{"compound": "La4Rh", "space_group": "Pm", "method": "DFT (r2SCAN)", "number of electrons in occupied 5d states per La atom": 2.2, "occupied La 5d band center relative to the Fermi level [eV]": -1.26, "number of electrons in occupied 4f states per La atom": 0.1, "occupied La 4f band center relative to the Fermi level [eV]": -1.37, "number of electrons in occupied 4d states per Rh atom": 8.3, "occupied Rh 4d band center relative to the Fermi level [eV]": -2.73}
{"compound": "MgIn₂Ga₄ intermetallic", "space_group": "Cmmm", "method": "DFT (r2SCAN)", "number of electrons in occupied 5s states per In atom": 1.2, "occupied In 5s band center relative to the Fermi level [eV]": -4.75, "number of electrons in occupied 5p states per In atom": 1.7, "occupied In 5p band center relative to the Fermi level [eV]": -3.61, "number of electrons in occupied 4s states per Ga atom": 1.3, "occupied Ga 4s band center relative to the Fermi level [eV]": -5.55}
{"compound": "ordered Hf₀.₅Ti₀.₅C", "space_group": "R3̄m", "method": "DFT (r2SCAN)", "number of electrons in occupied 5d states per Hf atom": 2.8, "number of electrons in occupied 3d states per Ti atom": 2.6, "occupied Ti 3d band center relative to the Fermi level [eV]": -2.89, "number of electrons in occupied 2p states per C atom": 3.3, "occupied C 2p band center relative to the Fermi level [eV]": -2.92}
{"compound": "Ca₃Ga₂Sn₄ intermetallic", "space_group": "C2/m", "method": "DFT (r2SCAN)", "number of electrons in occupied 4s states per Ga atom": 1.2, "occupied Ga 4s band center relative to the Fermi level [eV]": -6.39, "number of electrons in occupied 4p states per Ga atom": 2.3, "occupied Ga 4p band center relative to the Fermi level [eV]": -3.19, "number of electrons in occupied 5s states per Sn atom": 1.5, "occupied Sn 5s band center relative to the Fermi level [eV]": -6.93}
{"compound": "LaPt₄In intermetallic", "space_group": "F4̄3m", "method": "DFT (r2SCAN)", "number of electrons in occupied 5s states per In atom": 1.3, "occupied In 5s band center relative to the Fermi level [eV]": -5.36, "number of electrons in occupied 5p states per In atom": 1.7, "occupied In 5p band center relative to the Fermi level [eV]": -4.07}
{"compound": "BaSi₇N₁₀", "space_group": "Pc", "method": "DFT (r2SCAN)", "number of electrons in occupied 5p states per Ba atom": 6.0, "occupied Ba 5p band center relative to the valence band maximum [eV]": -11.76, "number of electrons in occupied 3p states per Si atom": 1.1, "occupied Si 3p band center relative to the valence band maximum [eV]": -5.01, "number of electrons in occupied 2p states per N atom": 4.6, "occupied N 2p band center relative to the valence band maximum [eV]": -3.54}
{"compound": "Ca(N₂H₄)₂(BH₄)₂", "space_group": "C2/m", "method": "r²SCAN+rVV10", "number of electrons in occupied 2p states per B atom": 2.8, "occupied B 2p band center relative to the valence band maximum [eV]": -0.82, "number of electrons in occupied 2p states per N atom": 3.9, "occupied N 2p band center relative to the valence band maximum [eV]": -3.89, "number of electrons in occupied 1s states per H atom": 0.7, "occupied H 1s band center relative to the valence band maximum [eV]": -3.06}
{"compound": "Sc₂MnAg intermetallic", "space_group": "P4/mmm", "method": "DFT (r2SCAN)", "number of electrons in occupied 3d states per Sc atom": 1.9, "occupied Sc 3d band center relative to the Fermi level [eV]": -1.49, "number of electrons in occupied 3d states per Mn atom": 5.5, "occupied Mn 3d band center relative to the Fermi level [eV]": -3.12, "number of electrons in occupied 4d states per Ag atom": 9.7, "occupied Ag 4d band center relative to the Fermi level [eV]": -5.34}
{"compound": "La₄PtAg₃ intermetallic", "space_group": "Pmm2", "method": "DFT (r2SCAN)", "number of electrons in occupied 5d states per La atom": 2.2, "occupied La 5d band center relative to the Fermi level [eV]": -1.83, "number of electrons in occupied 4f states per La atom": 0.1, "occupied La 4f band center relative to the Fermi level [eV]": -1.92, "number of electrons in occupied 5d states per Pt atom": 8.9, "occupied Pt 5d band center relative to the Fermi level [eV]": -3.35}
{"compound": "LiCaOCl", "space_group": "P6₃mc", "method": "DFT (r2SCAN)", "number of electrons in occupied 2p states per O atom": 5.5, "occupied O 2p band center relative to the valence band maximum [eV]": -0.36, "number of electrons in occupied 3p states per Cl atom": 5.8, "occupied Cl 3p band center relative to the valence band maximum [eV]": -2.94}
{"compound": "SrMnAl9", "space_group": "P63/mmc", "method": "DFT (r2SCAN)", "number of electrons in occupied 3d states per Mn atom": 6.2, "occupied Mn 3d band center relative to the Fermi level [eV]": -1.88, "number of electrons in occupied 3p states per Al atom": 2.2, "occupied Al 3p band center relative to the Fermi level [eV]": -3.59}
{"compound": "Y₄RuCu₂Zn intermetallic", "space_group": "R3̄m", "method": "DFT (r2SCAN)", "number of electrons in occupied 3d states per Zn atom": 9.9, "occupied Zn 3d band center relative to the Fermi level [eV]": -7.24}
{"compound": "Li₂PtGa₂ intermetallic", "space_group": "R3̄m", "method": "DFT (r2SCAN)", "number of electrons in occupied 5d states per Pt atom": 9.0, "occupied Pt 5d band center relative to the Fermi level [eV]": -3.74, "number of electrons in occupied 4s states per Ga atom": 1.2, "occupied Ga 4s band center relative to the Fermi level [eV]": -6.69, "number of electrons in occupied 4p states per Ga atom": 2.4, "occupied Ga 4p band center relative to the Fermi level [eV]": -3.34}
{"compound": "La8Ga2Si", "space_group": "C2/m", "method": "DFT (r2SCAN)", "number of electrons in occupied 5d states per La atom": 2.3, "occupied La 5d band center relative to the Fermi level [eV]": -1.28, "number of electrons in occupied 4f states per La atom": 0.1, "occupied La 4f band center relative to the Fermi level [eV]": -0.91, "number of electrons in occupied 4s states per Ga atom": 1.2, "occupied Ga 4s band center relative to the Fermi level [eV]": -5.82}
{"compound": "cubic SnO₂", "space_group": "Pa3̄", "method": "DFT (r2SCAN)", "number of electrons in occupied 5s states per Sn atom": 0.7, "occupied Sn 5s band center relative to the valence band maximum [eV]": -6.58, "number of electrons in occupied 5p states per Sn atom": 0.9, "occupied Sn 5p band center relative to the valence band maximum [eV]": -3.85, "number of electrons in occupied 2p states per O atom": 5.0, "occupied O 2p band center relative to the valence band maximum [eV]": -2.34}
{"compound": "ordered Ba₀.₅Sr₀.₅Au₅", "space_group": "Pmmm", "method": "DFT (r2SCAN)", "number of electrons in occupied 5p states per Ba atom": 6.0, "occupied Ba 5p band center relative to the Fermi level [eV]": -13.96, "number of electrons in occupied 5d states per Au atom": 9.8, "occupied Au 5d band center relative to the Fermi level [eV]": -4.61}
{"compound": "rubidium sodium niobium chloride RbNaNbCl₆", "space_group": "P3̄1c", "method": "r²SCAN+rVV10", "number of electrons in occupied 4p states per Rb atom": 6.0, "occupied Rb 4p band center relative to the valence band maximum [eV]": -10.77, "number of electrons in occupied 4d states per Nb atom": 3.5, "number of electrons in occupied 3p states per Cl atom": 5.5, "occupied Cl 3p band center relative to the valence band maximum [eV]": -3.77}
{"compound": "zirconium cobalt germanide Zr₃Co₂Ge₃", "space_group": "Cmcm", "method": "DFT (r2SCAN)", "number of electrons in occupied 4d states per Zr atom": 3.1, "occupied Zr 4d band center relative to the Fermi level [eV]": -2.15, "number of electrons in occupied 3d states per Co atom": 7.9, "occupied Co 3d band center relative to the Fermi level [eV]": -2.00, "number of electrons in occupied 4s states per Ge atom": 1.3, "occupied Ge 4s band center relative to the Fermi level [eV]": -9.37}
{"compound": "RuPdGaAl intermetallic", "space_group": "Pmmm", "method": "DFT (r2SCAN)", "number of electrons in occupied 4p states per Ga atom": 2.1, "occupied Ga 4p band center relative to the Fermi level [eV]": -4.71, "number of electrons in occupied 3p states per Al atom": 2.0, "occupied Al 3p band center relative to the Fermi level [eV]": -4.75}
{"compound": "SbB₂O₄F", "space_group": "P3₂", "method": "DFT (r2SCAN)", "number of electrons in occupied 2p states per O atom": 4.9, "occupied O 2p band center relative to the valence band maximum [eV]": -3.87, "number of electrons in occupied 2p states per F atom": 5.5, "occupied F 2p band center relative to the valence band maximum [eV]": -4.04}
{"compound": "RbNpO2(NO3)3", "space_group": "R-3c", "method": "r²SCAN+U", "number of electrons in occupied 4p states per Rb atom": 6.0, "occupied Rb 4p band center relative to the valence band maximum [eV]": -8.07, "number of electrons in occupied 6d states per Np atom": 1.6, "occupied Np 6d band center relative to the valence band maximum [eV]": -3.81, "number of electrons in occupied 5f states per Np atom": 3.7, "occupied Np 5f band center relative to the valence band maximum [eV]": -1.52}
{"compound": "cerium iridium hydride CeIrH₄", "space_group": "C2/c", "method": "DFT (r2SCAN)", "number of electrons in occupied 5d states per Ce atom": 1.7, "occupied Ce 5d band center relative to the valence band maximum [eV]": -4.13, "number of electrons in occupied 4f states per Ce atom": 1.2, "occupied Ce 4f band center relative to the valence band maximum [eV]": -0.32, "number of electrons in occupied 5d states per Ir atom": 8.1, "occupied Ir 5d band center relative to the valence band maximum [eV]": -2.81}
{"compound": "C₅H₆N₆S₄", "space_group": "P1̄", "method": "r²SCAN+rVV10", "number of electrons in occupied 2p states per C atom": 2.3, "occupied C 2p band center relative to the valence band maximum [eV]": -6.00, "number of electrons in occupied 1s states per H atom": 0.5, "occupied H 1s band center relative to the valence band maximum [eV]": -7.48, "number of electrons in occupied 2p states per N atom": 3.6, "occupied N 2p band center relative to the valence band maximum [eV]": -4.98}
{"compound": "C₁₀H₁₀Cl₂N₂S₂Zn", "space_group": "C2/c", "method": "r²SCAN+rVV10", "number of electrons in occupied 2p states per C atom": 2.7, "occupied C 2p band center relative to the valence band maximum [eV]": -5.39, "number of electrons in occupied 3p states per S atom": 4.5, "occupied S 3p band center relative to the valence band maximum [eV]": -1.94, "number of electrons in occupied 3p states per Cl atom": 5.7, "occupied Cl 3p band center relative to the valence band maximum [eV]": -1.91}